First-principles data

hybrid DFT (HSE06) predicts that the point defect Cu(i) in corundum (Al2O3) (charge state +3, total spin 1, approximate point group S6) has a net spin on all the Al atoms of -0.01 electrons, a net spin on all the Cu atoms of 1.00 electrons and a net spin on all the O atoms of 1.01 electrons.
hybrid DFT (HSE06) gives O(N)-V(Al) in wurtzite AlN [P63mc] (defect charge -1, electron spin 1/2, point symmetry ~C1) a net spin on all the Al atoms of 0.01 electrons, a net spin on all the N atoms of 0.99 electrons and a net spin on all the O atoms of 0.00 electrons.